First-principles data

[r2SCAN+rVV10] silver zinc indium telluride AgZn₂InTe₄ in I-42m, (102) surface plane: ionization potential = 5.35 eV
[r2SCAN] (01-11)-oriented Lu₂O₂Te surface in P-3m1: ionization potential = 4.04 eV
[r2SCAN] zinc cobalt sulfide ZnCoS₂ in P-4m2, (112) surface plane: ionization potential = 5.74 eV
[r2SCAN] sodium zinc oxide Na₆ZnO₄ in P6₃mc, (10-10) surface plane: ionization potential = 2.68 eV
[r2SCAN+rVV10] BiTeI in R-3m, (0001) surface: ionization potential = 5.84 eV
[r2SCAN] Ca2LaTaO6 in P21, (100) surface: ionization potential = 5.75 eV
[r2SCAN] GeBr₂ (germanium(II) bromide) in P4₂/mnm, (101) surface plane: ionization potential = 5.73 eV
[r2SCAN] (101)-oriented Li₅Ni₄AlTi₂O₁₂ surface in C2: ionization potential = 4.93 eV